Calculated properties

Ga2InZn6 [P4/mmm, #123] by r2SCAN meta-GGA -> nearest neighbours (Ga–Ga) 2.57 Å, nearest neighbours (Zn–Ga) 2.61 Å, nearest neighbours (Zn–Zn) 2.70 Å, nearest neighbours (In–Ga) 3.08 Å
Sn3Pb2CaSe6 [C2/m, #12] by r²SCAN+rVV10 -> nearest neighbours (Sn–Se) 2.93 Å, nearest neighbours (Ca–Se) 2.96 Å, nearest neighbours (Pb–Se) 3.05 Å
Pb2Cs3I5Cl2 [I4/mmm, #139] by r²SCAN+rVV10 -> nearest neighbours (Pb–Cl) 2.75 Å, nearest neighbours (Pb–I) 3.15 Å, nearest neighbours (Cs–Cl) 3.32 Å, nearest neighbours (Cs–I) 3.97 Å
Hf6ZnSb2 [P-62m] by r2SCAN meta-GGA -> nearest neighbours (Hf–Zn) 2.64 Å, nearest neighbours (Hf–Sb) 2.93 Å
ZnFe4Sc [F-43m, #216] by r2SCAN meta-GGA -> nearest neighbours (Fe–Fe) 2.44 Å, nearest neighbours (Fe–Zn) 2.87 Å, nearest neighbours (Sc–Fe) 2.87 Å
Ir4FeV5 [P4/mmm, #123] by r2SCAN meta-GGA -> nearest neighbours (V–Fe) 2.49 Å, nearest neighbours (V–Ir) 2.62 Å
SnFe7N2 [P4/mmm, #123] by r2SCAN meta-GGA -> nearest neighbours (Fe–N) 1.91 Å, nearest neighbours (Fe–Fe) 2.66 Å, nearest neighbours (Fe–Sn) 2.74 Å
In2O3 (indium(III) oxide) [C2/m, #12] by r2SCAN meta-GGA -> nearest neighbours (In–O) 2.06 Å
Rh3MnSc2 [P-3m1, #164] by r2SCAN meta-GGA -> nearest neighbours (Sc–Rh) 2.67 Å, nearest neighbours (Mn–Rh) 2.72 Å
Ga3Zn4AuLa2 [P-4m2, #115] by r2SCAN meta-GGA -> nearest neighbours (Zn–Ga) 2.47 Å, nearest neighbours (Au–Zn) 2.59 Å, nearest neighbours (La–Ga) 3.30 Å
AlV6Ta [Amm2, #38] by r2SCAN meta-GGA -> nearest neighbours (V–V) 2.51 Å, nearest neighbours (Ta–V) 2.65 Å, nearest neighbours (V–Al) 2.65 Å
Al3Dy2Si2 [C2/m, #12] by r2SCAN meta-GGA -> nearest neighbours (Si–Si) 2.37 Å, nearest neighbours (Al–Si) 2.60 Å, nearest neighbours (Dy–Si) 2.88 Å
V2CrO6 [C2, #5] by r²SCAN+U -> nearest neighbours (V–O) 1.67 Å, nearest neighbours (Cr–O) 1.94 Å
AlGa3Zn4Ca2 [P-4m2, #115] by r2SCAN meta-GGA -> nearest neighbours (Zn–Ga) 2.46 Å, nearest neighbours (Zn–Al) 2.58 Å, nearest neighbours (Ca–Ga) 3.16 Å
KCs2As [P63/mmc, #194] by r²SCAN+rVV10 -> nearest neighbours (K–As) 3.39 Å, nearest neighbours (Cs–Cs) 3.79 Å
Co2SrCl6 [C2/c, #15] by r²SCAN+U+rVV10 -> nearest neighbours (Co–Cl) 2.23 Å, nearest neighbours (Sr–Cl) 2.88 Å
YNi3CuAl [P2/m] by r2SCAN meta-GGA -> nearest neighbours (Ni–Al) 2.44 Å, nearest neighbours (Cu–Al) 2.48 Å, nearest neighbours (Y–Ni) 2.84 Å
GaPdY2 [P21/m, #11] by r2SCAN meta-GGA -> nearest neighbours (Pd–Ga) 2.80 Å, nearest neighbours (Y–Pd) 2.89 Å
RuSc2Na2O6 [C2/m, #12] by r2SCAN meta-GGA -> nearest neighbours (Ru–O) 2.03 Å, nearest neighbours (Sc–O) 2.10 Å, nearest neighbours (Na–O) 2.39 Å
SnHgBa [P63/mmc, #194] by r2SCAN meta-GGA -> nearest neighbours (Hg–Sn) 2.85 Å, nearest neighbours (Ba–Hg) 3.74 Å
GaAg3Sr4 [Pmm2, #25] by r2SCAN meta-GGA -> nearest neighbours (Ag–Ga) 2.79 Å, nearest neighbours (Ag–Ag) 2.87 Å, nearest neighbours (Sr–Ag) 3.23 Å, nearest neighbours (Sr–Ga) 3.27 Å
IrPtMgO6 [P-31c, #163] by r2SCAN meta-GGA -> nearest neighbours (Ir–O) 1.94 Å, nearest neighbours (Pt–O) 2.00 Å, nearest neighbours (Mg–O) 2.13 Å
CdLi2K3F9 [P-3m1, #164] by r2SCAN meta-GGA -> nearest neighbours (Li–F) 1.92 Å, nearest neighbours (Cd–F) 2.08 Å, nearest neighbours (K–F) 2.75 Å
ScYP [I4/mmm, #139] by r2SCAN meta-GGA -> nearest neighbours (Sc–P) 2.82 Å, nearest neighbours (Y–P) 2.97 Å
Pt3Co [C2/m, #12] by r2SCAN meta-GGA -> nearest neighbours (Co–Pt) 2.69 Å, nearest neighbours (Pt–Pt) 2.70 Å
SnNi12Sb3 [P4/mmm, #123] by r2SCAN meta-GGA -> nearest neighbours (Ni–Sb) 2.59 Å, nearest neighbours (Ni–Ni) 2.60 Å, nearest neighbours (Ni–Sn) 2.61 Å
NpAg2K3Cl9 [P-3m1, #164] by r²SCAN+U -> nearest neighbours (Ag–Cl) 2.62 Å, nearest neighbours (Np–Cl) 2.62 Å, nearest neighbours (K–Cl) 3.14 Å
Zn4Ag2Ca [I4/mmm, #139] by r2SCAN meta-GGA -> nearest neighbours (Zn–Zn) 2.52 Å, nearest neighbours (Ag–Ag) 2.68 Å, nearest neighbours (Ca–Zn) 2.98 Å
InRb2SbI6 [R3, #146] by r²SCAN+rVV10 -> nearest neighbours (Sb–I) 3.03 Å, nearest neighbours (In–I) 3.20 Å, nearest neighbours (Rb–I) 3.71 Å
Zn13Mn [C2/m, #12] by r2SCAN meta-GGA -> nearest neighbours (Zn–Zn) 2.51 Å, nearest neighbours (Mn–Zn) 2.52 Å
Cu2TlCs2Cl6 [C2/m, #12] by r²SCAN+U+rVV10 -> nearest neighbours (Cu–Cl) 2.21 Å, nearest neighbours (Tl–Cl) 2.80 Å, nearest neighbours (Cs–Cl) 3.54 Å
La4AsPS2 [P2/m, #10] by r²SCAN+rVV10 -> nearest neighbours (La–P) 2.97 Å, nearest neighbours (La–S) 2.99 Å, nearest neighbours (La–As) 3.01 Å